Computed values

Formula & Symmetry & Functional & Formation energy [eV per atom] \\
\hline
hexagonal Ag$_2$Fe$_2$ZrO$_5$ & P6$_3$/mmc, No. 194 & r²SCAN+U & -1.61 \\